Calculated properties

* silicon dangling bond back-bonded to three N atoms with an F atom added, near the interface of Si$_{3}$N$_{4}$ on the polar faces of GaN, 1.0 Å into amorphous Si$_{3}$N$_{4}$ from interface 2 (N face, (000-1), of GaN): HSE06 (remark: one site in one model; shallow levels aren't counted; a lower structure may be missing; the carrier is trapped on other atoms nearby) stable charge with the Fermi level at the VBM of GaN 2 e, stable charge with the Fermi level at the CBM of GaN 0.00 e
* near-interface O vacancy complexed with 2 H atoms at SiO$_{2}$/GaN(1-100), within non-crystalline SiO$_{2}$, 0.7 Å from interface no. 1: TASK (remark: one site in one model; shallow levels aren't counted; includes a wider rearrangement of the stack) stable charge with the Fermi level at the VBM of GaN 2 e, stable charge with the Fermi level at the CBM of GaN 0.00 e